Relaxed structures from a DFT study of Cr on Si's site at the Si core of the Frank partial of vacancy type in SiC (P63mc)

They can include metastable forms and reference structures, such as a clean host or a free molecule. Learned potentials proposed many of the starting structures, and made any amorphous part.

The defect in the dipole's cell (C360CrSi359, charge -1, net moment 1 μB), relaxed in r2SCAN:
720
Lattice="15.9459 -19.0004 0.0069 16.0182 19.0004 0.1043 0 0 12.3107" pbc="T T T"
Si 19.473 -8.431 0.047
C 14.192 -6.489 0.048
C 21.252 -8.992 0.052
Si 24.797 -8.024 0.067
C 19.477 -6.545 0.067
Si 15.978 -5.929 0.064
Si 21.233 -5.857 0.071
C 16.023 -4.059 0.097
C 21.244 -3.995 0.085
C 10.705 -3.709 0.064
Si 17.788 -3.437 0.101
Si 12.544 -3.336 0.098
C 17.859 -1.565 0.133
Si 16.123 -0.934 0.148
Si 21.319 -0.906 0.106
C 8.987 2.867 0.117
C 19.486 3.419 0.135
Si 10.731 3.751 0.149
Si 21.254 3.962 0.125
Si 16.029 4.058 0.142
C 10.688 5.61 0.113
Si 7.119 5.752 0.065
C 21.279 5.833 0.102
C 16.008 5.932 0.116
Si 12.457 6.382 0.114
Si 17.771 6.569 0.108
C 7.128 7.659 0.064
C 12.466 8.261 0.094
C 17.767 8.462 0.088
Si 10.659 8.693 0.086
Si 15.991 9.081 0.088
C 10.661 10.575 0.069
C 12.684 -1.51 0.178
Si 10.975 -0.868 0.229
C 16.112 0.931 0.176
C 21.227 0.915 0.204
Si 19.515 1.547 0.171
Si 14.381 1.552 0.196
C 14.288 3.413 0.154
C 11.037 0.92 0.287
Si 9.219 1.026 0.394
Si 6.355 0.23 1.224
C 4.495 -0.357 1.348
C 7.996 -3.32 1.407
C 2.63 -2.902 1.449
Si 4.457 -2.307 1.421
Si 0.799 0.325 1.435
C 25.456 0.476 1.448
C 16.794 -16.75 1.476
C 18.623 -14.197 1.522
C 13.248 -14.027 1.508
Si 15.041 -13.481 1.518
Si 20.41 -13.515 1.548
C 15.047 -11.565 1.545
C 9.731 -11.108 1.522
Si 13.287 -10.824 1.538
C 7.944 -8.394 1.504
Si 11.512 -8.151 1.54
C 6.164 -5.679 1.478
Si 7.968 -5.228 1.463
Si 27.287 0.541 1.526
C 6.351 2.287 1.48
Si 2.67 2.88 1.473
C 20.404 -11.585 1.574
Si 18.61 -10.993 1.562
C 18.597 -9.094 1.58
C 13.265 -8.931 1.555
C 23.924 -8.739 1.602
Si 16.829 -8.455 1.576
Si 22.118 -8.295 1.595
C 16.84 -6.567 1.6
C 22.116 -6.427 1.608
C 11.516 -6.268 1.556
Si 18.607 -5.934 1.609
Si 13.335 -5.833 1.589
Si 23.862 -5.679 1.603
C 18.64 -4.063 1.634
C 13.392 -3.983 1.633
C 23.832 -3.854 1.604
Si 15.177 -3.418 1.642
Si 20.393 -3.401 1.634
Si 9.814 -3.012 1.607
C 29.114 -2.926 1.579
Si 25.424 -2.814 1.591
Cr 24.009 -0.809 1.588
C 30.915 -0.302 1.554
C 27.412 2.541 1.581
Si 29.214 3.041 1.587
Si 8.037 3.312 1.63
Si 23.885 3.768 1.588
C 8.03 5.223 1.617
C 23.936 5.624 1.602
C 18.641 5.928 1.649
Si 25.755 5.989 1.609
Si 9.777 6.105 1.643
Si 20.42 6.494 1.637
C 9.797 7.989 1.627
Si 7.982 8.383 1.605
C 15.121 8.427 1.631
C 20.418 8.381 1.62
Si 23.994 8.712 1.612
Si 13.327 8.951 1.629
Si 18.657 9.072 1.623
C 13.316 10.852 1.609
C 18.642 10.973 1.607
Si 11.506 11.32 1.604
Si 22.202 11.409 1.603
Si 16.858 11.634 1.605
C 11.492 13.238 1.594
C 16.842 13.556 1.588
Si 13.216 14.101 1.588
Si 18.639 14.172 1.58
Si 14.976 16.759 1.565
C 15.268 -1.553 1.685
C 20.477 -1.542 1.665
Si 13.543 -0.914 1.714
Si 18.722 -0.937 1.675
C 13.559 0.928 1.746
C 18.686 0.927 1.717
Si 22.187 1.442 1.737
Si 16.953 1.561 1.712
C 11.676 3.324 1.7
C 22.107 3.315 1.661
C 16.892 3.439 1.682
Si 13.407 3.994 1.689
Si 18.642 4.05 1.673
C 13.369 5.846 1.657
Si 15.124 6.54 1.651
C 9.945 -1.179 1.797
Si 11.822 1.509 1.8
C 8.76 -0.069 2.043
C 7.28 -0.561 2.61
Si 7.178 -2.513 2.901
Si 3.57 0.306 2.922
Si 24.615 1.212 2.946
C 14.062 -16.686 3.019
Si 15.885 -16.094 3.023
Si 8.845 -7.855 3.042
C 8.83 -5.954 3.02
Si 5.312 -4.951 3.009
C 5.345 -3.006 2.97
C 1.728 -0.324 2.963
C 3.592 2.239 3.003
Si 5.407 2.91 3.028
C 15.922 -14.168 3.052
Si 17.718 -13.553 3.065
Si 12.386 -13.301 3.051
C 17.721 -11.634 3.094
C 12.385 -11.386 3.073
Si 15.945 -10.967 3.089
Si 21.266 -10.88 3.121
Si 10.636 -10.576 3.063
C 15.935 -9.072 3.109
C 21.252 -8.992 3.128
C 10.599 -8.682 3.072
Si 14.177 -8.367 3.101
Si 19.472 -8.431 3.125
Si 24.797 -8.024 3.139
C 14.192 -6.489 3.126
C 19.476 -6.546 3.146
C 24.796 -6.153 3.137
Si 15.978 -5.929 3.142
Si 10.658 -5.574 3.095
Si 26.506 -5.221 3.127
C 10.704 -3.709 3.142
Si 22.984 -3.306 3.149
C 26.469 -3.279 3.116
Si 28.161 -2.315 3.113
C 28.123 -0.26 3.086
Si 29.99 0.359 3.1
C 24.704 3.06 3.111
Si 26.56 3.312 3.122
C 5.386 4.874 3.08
C 26.605 5.239 3.147
Si 7.119 5.752 3.143
Si 23.079 6.312 3.145
C 7.128 7.659 3.142
C 23.078 8.192 3.15
C 10.661 10.575 3.143
C 21.304 10.84 3.144
C 15.973 10.984 3.147
Si 14.173 11.561 3.144
Si 19.539 11.582 3.142
C 14.148 13.5 3.128
C 19.528 13.504 3.122
Si 15.929 14.19 3.124
C 15.908 16.119 3.106
Si 17.73 16.751 3.091
Si 21.231 -5.86 3.15
C 16.024 -4.059 3.175
C 21.243 -4 3.17
Si 17.789 -3.437 3.179
Si 12.544 -3.337 3.176
C 17.861 -1.565 3.212
C 23.093 -1.451 3.216
Si 16.124 -0.935 3.225
Si 21.331 -0.912 3.228
C 8.987 2.867 3.195
C 14.29 3.413 3.231
C 19.494 3.417 3.213
Si 10.731 3.751 3.227
Si 21.261 3.958 3.199
Si 16.03 4.057 3.218
C 10.688 5.61 3.19
C 21.282 5.829 3.174
C 16.009 5.932 3.193
Si 12.457 6.382 3.192
Si 17.772 6.568 3.184
C 12.466 8.261 3.172
C 17.767 8.462 3.165
Si 10.659 8.693 3.163
Si 21.323 8.946 3.155
Si 15.991 9.08 3.166
C 12.683 -1.511 3.255
Si 10.975 -0.869 3.307
C 16.116 0.931 3.252
C 21.296 0.918 3.303
Si 19.552 1.546 3.255
Si 14.383 1.552 3.273
C 11.037 0.92 3.364
Si 9.218 1.026 3.471
Si 6.355 0.23 4.302
C 4.495 -0.358 4.426
Si 7.968 -5.228 4.541
C 7.996 -3.32 4.484
C 2.63 -2.903 4.527
Si 4.457 -2.307 4.499
Si 0.799 0.324 4.515
C 25.326 0.434 4.534
C 16.793 -16.751 4.556
C 18.623 -14.198 4.6
C 13.24 -14.037 4.586
Si 15.036 -13.487 4.595
Si 20.41 -13.515 4.626
C 15.045 -11.568 4.622
C 9.732 -11.105 4.6
Si 18.61 -10.994 4.64
Si 13.286 -10.824 4.616
C 13.265 -8.932 4.633
C 7.944 -8.393 4.581
Si 11.512 -8.151 4.617
C 11.516 -6.268 4.634
C 6.163 -5.679 4.556
C 30.914 -0.303 4.638
Si 27.228 0.522 4.608
C 6.351 2.287 4.558
Si 2.67 2.879 4.551
Si 14.975 16.758 4.643
C 20.404 -11.585 4.652
C 18.597 -9.095 4.658
C 23.925 -8.74 4.678
Si 16.829 -8.455 4.654
Si 22.118 -8.3 4.673
C 16.84 -6.567 4.678
C 22.115 -6.435 4.686
Si 18.606 -5.935 4.687
Si 13.335 -5.833 4.667
Si 23.864 -5.706 4.682
C 18.637 -4.065 4.713
C 13.391 -3.984 4.71
C 23.844 -3.895 4.685
Si 15.176 -3.418 4.719
Si 20.388 -3.402 4.713
Si 9.814 -3.012 4.684
Si 25.489 -2.965 4.677
C 29.112 -2.928 4.655
Si 24.219 -1.097 4.659
C 27.382 2.518 4.659
Si 29.199 3.026 4.665
Si 8.037 3.312 4.708
Si 23.883 3.778 4.668
Si 18.644 4.05 4.749
C 8.03 5.223 4.694
C 23.938 5.632 4.675
C 13.37 5.846 4.734
C 18.641 5.927 4.725
Si 25.757 5.993 4.688
Si 9.777 6.104 4.721
Si 15.125 6.54 4.728
Si 20.42 6.494 4.711
C 9.798 7.988 4.704
Si 7.983 8.382 4.682
C 15.121 8.427 4.708
C 20.419 8.381 4.696
Si 23.994 8.713 4.69
Si 13.327 8.95 4.706
Si 18.657 9.072 4.699
C 13.315 10.851 4.686
C 18.642 10.973 4.684
Si 11.506 11.317 4.677
Si 22.202 11.409 4.681
Si 16.858 11.633 4.683
C 11.488 13.238 4.662
C 16.842 13.556 4.665
Si 13.215 14.099 4.664
Si 18.638 14.172 4.657
C 15.267 -1.554 4.762
C 20.461 -1.544 4.757
Si 13.542 -0.914 4.791
Si 18.715 -0.936 4.757
C 13.559 0.928 4.821
C 18.693 0.928 4.789
Si 16.956 1.562 4.785
C 11.676 3.325 4.777
C 22.098 3.345 4.751
C 16.893 3.439 4.758
Si 13.407 3.994 4.765
C 9.945 -1.179 4.875
Si 11.822 1.509 4.877
Si 22.185 1.494 4.9
C 8.76 -0.069 5.121
C 7.28 -0.561 5.688
C 5.345 -3.006 6.048
Si 7.178 -2.513 5.979
C 1.727 -0.325 6.042
Si 3.57 0.305 6
Si 24.492 1.26 5.99
C 14.051 -16.691 6.096
Si 15.879 -16.098 6.1
C 15.919 -14.171 6.13
Si 17.716 -13.555 6.143
Si 12.385 -13.301 6.129
Si 10.637 -10.575 6.142
Si 8.845 -7.856 6.12
C 8.83 -5.954 6.098
Si 5.312 -4.951 6.087
C 3.592 2.238 6.081
Si 5.407 2.91 6.106
C 17.719 -11.635 6.172
C 12.385 -11.386 6.151
Si 15.943 -10.969 6.166
Si 21.266 -10.881 6.199
C 15.935 -9.074 6.186
C 21.252 -8.994 6.207
C 10.599 -8.682 6.15
Si 14.176 -8.367 6.179
Si 19.473 -8.432 6.203
Si 24.798 -8.033 6.22
C 14.191 -6.489 6.203
C 19.478 -6.545 6.223
C 24.8 -6.166 6.22
Si 15.977 -5.929 6.22
Si 21.234 -5.862 6.227
Si 10.657 -5.574 6.172
Si 26.518 -5.253 6.216
C 21.248 -3.998 6.244
C 10.704 -3.709 6.22
Si 22.989 -3.313 6.22
C 26.492 -3.326 6.214
Si 28.162 -2.328 6.194
C 23.145 -1.419 6.218
C 28.085 -0.271 6.161
Si 29.973 0.354 6.176
C 24.706 3.086 6.192
Si 26.55 3.317 6.205
C 5.386 4.874 6.158
C 26.606 5.243 6.224
Si 7.119 5.751 6.221
Si 23.078 6.315 6.223
C 7.129 7.659 6.219
C 23.078 8.194 6.227
C 12.468 8.259 6.249
C 17.768 8.462 6.242
Si 10.661 8.691 6.24
Si 21.323 8.946 6.232
Si 15.992 9.08 6.243
C 10.664 10.572 6.22
C 21.304 10.84 6.221
C 15.973 10.983 6.225
Si 14.173 11.559 6.222
Si 19.538 11.582 6.219
C 14.146 13.498 6.206
C 19.528 13.504 6.2
Si 15.928 14.189 6.201
C 15.906 16.117 6.184
Si 17.729 16.75 6.169
C 16.022 -4.06 6.253
Si 17.786 -3.437 6.256
Si 12.543 -3.336 6.253
C 17.855 -1.565 6.29
C 12.683 -1.511 6.332
Si 16.12 -0.934 6.302
Si 21.345 -0.913 6.291
C 16.114 0.931 6.324
Si 19.531 1.547 6.341
Si 14.382 1.552 6.347
C 8.987 2.868 6.272
C 14.289 3.413 6.308
C 19.49 3.419 6.293
Si 10.731 3.751 6.304
Si 21.252 3.976 6.285
Si 16.03 4.058 6.294
C 10.688 5.61 6.268
C 21.278 5.841 6.254
C 16.009 5.932 6.27
Si 12.457 6.381 6.269
Si 17.772 6.568 6.261
Si 10.974 -0.868 6.384
C 11.036 0.92 6.441
C 21.261 0.915 6.4
Si 9.218 1.026 6.549
Si 6.355 0.23 7.379
C 4.496 -0.358 7.504
C 16.789 -16.753 7.632
C 6.163 -5.679 7.633
Si 7.968 -5.228 7.619
C 7.996 -3.32 7.562
C 2.63 -2.903 7.605
Si 4.457 -2.308 7.576
Si 0.795 0.323 7.591
C 25.257 0.463 7.592
C 6.351 2.287 7.635
Si 2.668 2.878 7.629
C 18.622 -14.199 7.678
C 13.237 -14.039 7.664
Si 15.034 -13.489 7.673
Si 20.409 -13.516 7.704
C 15.044 -11.57 7.7
C 20.403 -11.586 7.729
C 9.732 -11.105 7.678
Si 18.609 -10.994 7.718
Si 13.286 -10.825 7.694
C 18.597 -9.095 7.735
C 13.264 -8.932 7.711
Si 16.828 -8.456 7.731
C 7.944 -8.394 7.659
Si 11.512 -8.151 7.695
C 11.515 -6.268 7.711
Si 13.335 -5.833 7.744
C 29.113 -2.931 7.736
Si 24.215 -1.093 7.724
C 30.904 -0.306 7.712
Si 27.185 0.526 7.68
C 27.372 2.517 7.736
Si 29.191 3.023 7.744
Si 23.88 3.782 7.75
C 11.494 13.223 7.75
C 16.841 13.555 7.743
Si 13.216 14.094 7.744
Si 18.638 14.171 7.735
Si 14.974 16.756 7.721
C 23.925 -8.743 7.758
Si 22.118 -8.301 7.751
C 16.84 -6.567 7.756
C 22.116 -6.435 7.763
Si 18.606 -5.935 7.765
Si 23.864 -5.706 7.759
C 18.638 -4.064 7.789
C 13.391 -3.984 7.788
C 23.84 -3.889 7.76
Si 15.175 -3.417 7.796
Si 20.39 -3.404 7.789
Si 9.814 -3.012 7.762
Si 25.49 -2.964 7.755
C 15.263 -1.553 7.839
C 20.473 -1.547 7.819
Si 18.717 -0.937 7.829
Si 8.038 3.312 7.785
C 16.889 3.44 7.836
C 22.091 3.352 7.828
Si 13.407 3.994 7.843
Si 18.639 4.052 7.828
C 8.031 5.223 7.772
C 23.935 5.635 7.755
C 13.37 5.845 7.812
C 18.64 5.93 7.803
Si 25.756 5.993 7.766
Si 9.778 6.104 7.799
Si 15.125 6.539 7.806
Si 20.418 6.499 7.792
C 9.799 7.988 7.782
Si 7.983 8.38 7.761
C 15.123 8.426 7.786
C 20.418 8.385 7.775
Si 23.994 8.713 7.768
Si 13.329 8.948 7.784
Si 18.656 9.073 7.778
C 13.318 10.847 7.765
C 18.641 10.973 7.762
Si 11.509 11.309 7.76
Si 22.201 11.408 7.758
Si 16.857 11.633 7.76
Si 13.54 -0.914 7.869
C 13.558 0.929 7.897
C 18.671 0.927 7.866
Si 16.943 1.562 7.861
C 11.675 3.325 7.854
C 9.945 -1.179 7.952
Si 11.821 1.51 7.954
Si 22.153 1.499 7.984
C 8.76 -0.069 8.199
C 7.281 -0.561 8.766
C 5.345 -3.006 9.125
Si 7.179 -2.513 9.056
C 1.727 -0.325 9.117
Si 3.57 0.305 9.076
Si 24.449 1.262 9.106
C 14.048 -16.692 9.173
Si 15.878 -16.098 9.177
C 15.918 -14.172 9.207
Si 17.716 -13.555 9.22
Si 12.383 -13.302 9.207
C 17.719 -11.636 9.249
C 12.385 -11.386 9.229
Si 15.943 -10.969 9.244
Si 10.636 -10.576 9.22
C 10.599 -8.682 9.228
Si 8.845 -7.856 9.198
C 8.83 -5.954 9.176
Si 10.658 -5.574 9.25
Si 5.312 -4.951 9.165
C 28.068 -0.27 9.233
Si 29.965 0.355 9.249
C 3.592 2.238 9.158
Si 5.407 2.91 9.183
C 5.386 4.874 9.235
Si 17.729 16.75 9.246
Si 21.266 -10.881 9.277
C 15.934 -9.074 9.263
C 21.252 -8.994 9.284
Si 14.176 -8.367 9.256
Si 19.473 -8.432 9.28
Si 24.798 -8.033 9.298
C 14.191 -6.489 9.281
C 19.478 -6.545 9.301
C 24.799 -6.165 9.298
Si 15.977 -5.929 9.297
Si 21.234 -5.862 9.305
Si 26.518 -5.252 9.297
C 16.022 -4.06 9.33
C 21.246 -3.999 9.321
C 10.704 -3.709 9.297
Si 17.786 -3.437 9.333
Si 12.543 -3.336 9.331
Si 22.986 -3.309 9.299
C 26.49 -3.326 9.291
Si 28.158 -2.327 9.272
C 23.138 -1.415 9.271
C 8.987 2.868 9.35
C 24.702 3.087 9.273
Si 26.543 3.313 9.285
C 26.605 5.241 9.302
C 10.688 5.61 9.346
Si 7.119 5.751 9.298
C 21.276 5.843 9.333
C 16.008 5.932 9.348
Si 23.078 6.313 9.305
Si 12.458 6.381 9.347
Si 17.771 6.569 9.34
C 7.129 7.659 9.298
C 23.078 8.193 9.306
C 12.468 8.259 9.327
C 17.768 8.463 9.32
Si 10.661 8.691 9.32
Si 21.323 8.946 9.312
Si 15.991 9.08 9.321
C 10.664 10.572 9.302
C 21.304 10.84 9.3
C 15.973 10.983 9.303
Si 14.173 11.559 9.301
Si 19.538 11.582 9.297
C 14.146 13.498 9.286
C 19.528 13.504 9.278
Si 15.928 14.189 9.28
C 15.907 16.117 9.261
C 17.853 -1.565 9.362
C 12.683 -1.51 9.411
Si 16.119 -0.933 9.377
Si 21.337 -0.911 9.36
C 16.107 0.932 9.403
Si 19.508 1.547 9.413
Si 14.378 1.552 9.426
C 14.287 3.413 9.386
C 19.484 3.42 9.37
Si 10.731 3.751 9.382
Si 21.247 3.978 9.363
Si 16.028 4.058 9.373
Si 10.975 -0.868 9.462
C 11.038 0.92 9.519
C 21.22 0.912 9.463
Si 9.218 1.026 9.627
Si 6.355 0.23 10.457
C 7.996 -3.32 10.64
C 4.495 -0.358 10.581
C 16.792 -16.751 10.708
C 13.238 -14.038 10.741
C 7.944 -8.394 10.737
C 6.163 -5.679 10.711
Si 7.968 -5.228 10.696
C 2.63 -2.903 10.682
Si 4.457 -2.307 10.654
Si 0.797 0.324 10.665
C 25.273 0.454 10.676
C 6.351 2.287 10.713
Si 2.669 2.879 10.705
C 18.623 -14.198 10.755
Si 15.035 -13.488 10.751
Si 20.409 -13.515 10.781
C 15.044 -11.569 10.778
C 20.403 -11.585 10.807
C 9.731 -11.107 10.755
Si 18.609 -10.994 10.795
Si 13.286 -10.825 10.772
C 18.597 -9.095 10.813
C 13.265 -8.932 10.788
C 23.925 -8.74 10.837
Si 16.828 -8.456 10.809
Si 22.118 -8.299 10.829
Si 11.512 -8.151 10.773
C 16.839 -6.568 10.833
C 22.115 -6.434 10.841
C 11.516 -6.268 10.789
Si 18.605 -5.936 10.842
Si 13.335 -5.833 10.822
Si 23.863 -5.702 10.837
C 23.841 -3.888 10.835
Si 9.814 -3.012 10.84
Si 25.485 -2.955 10.831
C 29.111 -2.928 10.814
Si 24.209 -1.084 10.787
C 30.911 -0.304 10.783
Si 27.193 0.524 10.766
C 27.375 2.515 10.815
Si 29.193 3.023 10.822
Si 23.879 3.769 10.831
C 8.031 5.223 10.85
C 23.936 5.627 10.837
Si 25.755 5.99 10.845
Si 7.983 8.383 10.839
Si 23.994 8.712 10.846
C 13.316 10.851 10.843
C 18.642 10.973 10.84
Si 11.506 11.317 10.842
Si 22.202 11.409 10.836
Si 16.858 11.633 10.838
C 11.489 13.236 10.836
C 16.842 13.556 10.821
Si 13.214 14.099 10.823
Si 18.638 14.172 10.813
Si 14.974 16.757 10.798
C 18.635 -4.066 10.866
C 13.392 -3.983 10.866
Si 15.176 -3.417 10.875
Si 20.386 -3.404 10.865
C 15.267 -1.553 10.918
C 20.455 -1.55 10.883
Si 13.543 -0.914 10.947
Si 18.708 -0.935 10.902
C 18.661 0.927 10.944
Si 16.938 1.563 10.941
Si 8.038 3.311 10.863
C 11.675 3.325 10.933
C 22.09 3.346 10.897
C 16.887 3.441 10.915
Si 13.407 3.994 10.922
Si 18.638 4.053 10.906
C 13.37 5.846 10.891
C 18.639 5.93 10.882
Si 9.778 6.104 10.877
Si 15.125 6.54 10.885
Si 20.418 6.496 10.872
C 9.798 7.988 10.86
C 15.121 8.427 10.864
C 20.418 8.383 10.854
Si 13.327 8.95 10.862
Si 18.656 9.073 10.856
C 9.945 -1.179 11.03
C 13.559 0.929 10.978
Si 11.822 1.51 11.033
Si 22.161 1.483 11.006
C 8.76 -0.069 11.276
C 7.281 -0.561 11.843
Si 7.179 -2.512 12.134
C 14.06 -16.687 12.249
Si 5.312 -4.951 12.242
C 5.345 -3.006 12.203
C 1.727 -0.324 12.194
Si 3.569 0.306 12.154
Si 24.483 1.219 12.214
C 3.592 2.239 12.235
Si 15.884 -16.095 12.253
C 15.922 -14.169 12.285
Si 17.718 -13.553 12.297
Si 12.384 -13.301 12.284
C 17.72 -11.634 12.327
C 12.385 -11.386 12.306
Si 15.945 -10.967 12.321
Si 10.636 -10.577 12.297
C 15.935 -9.072 12.341
C 10.599 -8.682 12.306
Si 14.177 -8.367 12.334
Si 8.845 -7.856 12.275
C 8.83 -5.954 12.253
Si 10.658 -5.574 12.328
C 23.097 -1.429 12.281
C 28.117 -0.264 12.304
Si 29.985 0.357 12.322
Si 5.407 2.91 12.26
C 5.386 4.874 12.313
C 15.907 16.119 12.338
Si 17.73 16.751 12.324
Si 21.266 -10.879 12.355
C 24.796 -6.153 12.378
Si 26.508 -5.221 12.383
Si 22.986 -3.296 12.373
C 26.472 -3.283 12.382
Si 28.16 -2.315 12.351
C 24.706 3.065 12.357
Si 26.55 3.307 12.364
C 26.605 5.238 12.379
Si 23.078 6.31 12.381
C 23.078 8.191 12.384
Si 21.323 8.946 12.39
C 21.304 10.84 12.378
C 15.973 10.984 12.381
Si 14.173 11.561 12.378
Si 19.539 11.582 12.375
C 14.147 13.5 12.363
C 19.528 13.504 12.355
Si 15.929 14.19 12.357
